crystal	symmetry	system	method	result
K2Mo3As3	P-6m2	-	r2SCAN+rVV10	volume-specific absorption cross-section σ_abs/V of a small sphere in H₂O (400–700 nm) 9.8 μm²/μm³; volume-specific absorption cross-section σ_abs/V of a small sphere in H₂O (700–1350 nm) 2.8 μm²/μm³
NaAuSe2	P21/c	-	r2SCAN	m_e* (DOS) 3.4 m_0; effective density of states at the conduction band edge at room temperature 1.6e+20 per cm³; CB1–CB2 separation 0.00 eV; hole eff. mass 1.8 m_0; valence-band density-of-states effective mass 2.1 m_0; VB effective density of states at room temperature 7.8e+19 per cm³
SrV(BO3)2	P-1	-	r2SCAN+U	nearest-neighbour B–O distance 1.36 Å; nearest-neighbour V–O distance 1.88 Å; nearest-neighbour Sr–O distance 2.55 Å
Ta2RuB2	P4/mnc	99Ru Mössbauer resonance	r2SCAN	isomeric shift of ruthenium referred to Ru metal -0.06 mm/s; nuclear quadrupole coupling constant of ruthenium -0.37 mm/s; V_zz at the Ru nucleus -4.72 ×10²¹ V/m²; ruthenium electric field gradient (EFG) asymmetry parameter 0.00